DFT results

Task: estimate the r2SCAN+rVV10 result for rhombohedral HfSc3K3Se8 (#166).
Answer: electron effective mass in the ab plane 0.62 m₀ and electron effective mass along the c axis 1.6 m₀

Q: What does r²SCAN give for monoclinic PdCuBaF6 (#5)?
A: The electron effective mass m_e* at 2° to [101] is 13 m₀.

Q: What does r2SCAN+rVV10 give for triclinic CeTlGeS4 (#2)?
A: The electron effective mass at 3° from the a axis is 3.9 m₀, the electron effective mass m* along a direction tilted 8° from the reciprocal axis b* is 8.2 m₀ and the conduction-band effective mass at 8° from the c axis is 10 m₀.

Q: What does r²SCAN give for orthorhombic NbO2F (#46)?
A: The effective mass of electrons along the crystallographic a axis is 0.42 m₀ and the electron m* (∥ b) is 0.71 m₀.

Q: What does r²SCAN give for orthorhombic SnCuLaSeS2 (#63)?
A: The effective mass of electrons along the crystallographic a axis is 0.59 m₀, the electron m* (∥ b) is 1.0 m₀ and the electron effective mass along the c axis is 2.2 m₀.

Q: What does r2SCAN+rVV10 give for RbMg4Bi2As (P4/mmm)?
A: The electron effective mass in the ab plane is 0.33 m₀ and the electron effective mass along the c axis is 0.15 m₀.

Q: What does r²SCAN give for triclinic GdSeO3F (#2)?
A: The electron effective mass m_e* at 7° to [111] is 4.7 m₀, the electron effective mass m_e* at 25° to [1−10] is 21 m₀ and the electron effective mass m_e* at 6° to [11−1] is 30 m₀.

Q: What does r2SCAN+rVV10 give for tetragonal In4MnZnSe8 (#81)?
A: The electron effective mass in the ab plane is 0.17 m₀ and the electron effective mass along the c axis is 0.20 m₀.

Q: What does r2SCAN+rVV10 give for monoclinic C2H6ClN3OS (#14)?
A: The electron effective mass at 13° from the normal to the ab plane is 4.1 m₀, the electron m* (∥ b) is 5.0 m₀ and the electron effective mass at 13° from the a axis is 12 m₀.

Q: What does r2SCAN+U give for KLiMn2F6 (R3)?
A: The electron effective mass in the ab plane is 0.59 m₀ and the electron effective mass along the c axis is 0.56 m₀.

Q: What does r2SCAN+rVV10 give for monoclinic InTlK2Cl4 (#10)?
A: The electron m* (∥ b) is 0.45 m₀, the effective mass of electrons along the crystallographic a axis is 0.46 m₀ and the conduction-band effective mass normal to the (001) plane is 0.66 m₀.

Task: estimate the r2SCAN+rVV10 result for monoclinic TmTbRb2Te4 (#10).
Answer: electron m* (∥ b) 0.42 m₀, electron effective mass at 3° from the a axis 0.45 m₀ and electron effective mass at 3° from the normal to the ab plane 0.74 m₀